First-principles data

With r2SCAN, we obtain for the N-Nb pair (Nᵢ–Nb_Hf) in m-hafnium dioxide (q = +2) a QTAIM charge of a single O atom 3.7 Å away from the defect centre of -1.34 e.